First-principles data

Formula	Case	Theory	Remark	P 2p EB(defective) − EB(pristine) in the initial-state picture for an atom 4.4 Å from the defect centre [eV]	In 3d ΔBE (initial state, defective minus perfect crystal, 2-atom average at 4.5 Å from the defect center) [eV]	In 3d EB(defective) − EB(pristine) in the initial-state picture for an atom 4.6 Å from the defect centre [eV]	In 3d ΔBE (initial state, defective minus perfect crystal, 2-atom average at 4.8 Å from the defect center) [eV]	P 2p ΔBE (initial state, defective minus perfect crystal, 2-atom average at 5.8 Å from the defect center) [eV]	P 2p EB(defective) − EB(pristine) in the initial-state picture for an atom 5.9 Å from the defect centre [eV]
InP (indium phosphide)	O dopant on a P site paired with a Be dopant on an In site, charge state +2	r²SCAN	such values missed their lab check, which had only other elements; one k-point can split like atoms by about 0.3 eV	0.61	0.33	0.26	0.25	0.64	0.64